| compound | symmetry | theory | result |
|---|---|---|---|
| WMn2Pt9 | P4/mmm | DFT (r2SCAN) | electric field gradient Vzz at W 2.55 ×10²¹ V/m²; W quadrupolar asymmetry parameter ηQ 0.00; electric field gradient Vzz at Mn 0.57 ×10²¹ V/m²; Mn quadrupolar asymmetry parameter ηQ 0.00; size of the Mn NMR quadrupolar coupling CQ 4.55 MHz; highest NQR transition frequency for Mn 1.36 MHz |
| InHfTe2 | R3m | r²SCAN+rVV10 | electric field gradient Vzz at In 4.35 ×10²¹ V/m²; In quadrupolar asymmetry parameter ηQ 0.00; size of the In NMR quadrupolar coupling CQ 81.1 MHz; highest NQR transition frequency for In 13.5 MHz; electric field gradient Vzz at Hf -9.62 ×10²¹ V/m²; Hf quadrupolar asymmetry parameter ηQ 0.00 |
| FeNi₉Sn₂ | P4/mmm | DFT (r2SCAN) | electric field gradient Vzz at Fe 0.72 ×10²¹ V/m²; Fe quadrupolar asymmetry parameter ηQ 0.00; electric field gradient Vzz at Sn 1.43 ×10²¹ V/m²; Sn quadrupolar asymmetry parameter ηQ 0.00 |
| C₆H₈CuN₆O₈ | P2₁/c | r²SCAN+rVV10 | electric field gradient Vzz at Cu -10.7 ×10²¹ V/m²; Cu quadrupolar asymmetry parameter ηQ 0.33; size of the Cu NMR quadrupolar coupling CQ 57.1 MHz; highest NQR transition frequency for Cu 29.1 MHz |
| KPdF4 | Cmcm | DFT (r2SCAN) | electric field gradient Vzz at K 1.68 ×10²¹ V/m²; K quadrupolar asymmetry parameter ηQ 0.37; size of the K NMR quadrupolar coupling CQ 2.44 MHz; highest NQR transition frequency for K 1.25 MHz |
| Ag₄InLa₂Zn₃ | P4̄m2 | DFT (r2SCAN) | electric field gradient Vzz at La 4.87 ×10²¹ V/m²; La quadrupolar asymmetry parameter ηQ 0.08; size of the La NMR quadrupolar coupling CQ 24.3 MHz; highest NQR transition frequency for La 5.19 MHz; electric field gradient Vzz at In -9.83 ×10²¹ V/m²; In quadrupolar asymmetry parameter ηQ 0.00 |
| La₂MnPt₃Si₄ | P4̄m2 | DFT (r2SCAN) | electric field gradient Vzz at La 4.75 ×10²¹ V/m²; La quadrupolar asymmetry parameter ηQ 0.09; size of the La NMR quadrupolar coupling CQ 23.6 MHz; highest NQR transition frequency for La 5.06 MHz; electric field gradient Vzz at Mn -2.48 ×10²¹ V/m²; Mn quadrupolar asymmetry parameter ηQ 0.56 |
| Tl2BaRuF8 | P2/m | DFT (r2SCAN) | electric field gradient Vzz at Ru 15.4 ×10²¹ V/m²; Ru quadrupolar asymmetry parameter ηQ 0.25; size of the Ru NMR quadrupolar coupling CQ 171 MHz; highest NQR transition frequency for Ru 50.8 MHz |
| MgCl₂·2H₂O | C2/m | r²SCAN+rVV10 | electric field gradient Vzz at Mg -2.26 ×10²¹ V/m²; Mg quadrupolar asymmetry parameter ηQ 0.21; size of the Mg NMR quadrupolar coupling CQ 10.9 MHz; highest NQR transition frequency for Mg 3.24 MHz; electric field gradient Vzz at O -15.5 ×10²¹ V/m²; O quadrupolar asymmetry parameter ηQ 0.67 |
| BaSrAu4 | Immm | DFT (r2SCAN) | electric field gradient Vzz at Ba 1.37 ×10²¹ V/m²; Ba quadrupolar asymmetry parameter ηQ 0.37; size of the Ba NMR quadrupolar coupling CQ 7.82 MHz; highest NQR transition frequency for Ba 4.00 MHz; electric field gradient Vzz at Sr -1.11 ×10²¹ V/m²; Sr quadrupolar asymmetry parameter ηQ 0.69 |
| BiC₂InY₄ | P6̄m2 | DFT (r2SCAN) | electric field gradient Vzz at Bi -84.0 ×10²¹ V/m²; Bi quadrupolar asymmetry parameter ηQ 0.00; size of the Bi NMR quadrupolar coupling CQ 857 MHz; highest NQR transition frequency for Bi 143 MHz |
| YAG (Al₅O₁₂Y₃) | Ia3̄d | DFT (r2SCAN) | electric field gradient Vzz at Y -7.36 ×10²¹ V/m²; Y quadrupolar asymmetry parameter ηQ 0.46; electric field gradient Vzz at O 2.62 ×10²¹ V/m²; O quadrupolar asymmetry parameter ηQ 0.88; size of the O NMR quadrupolar coupling CQ 1.62 MHz; highest NQR transition frequency for O 0.437 MHz |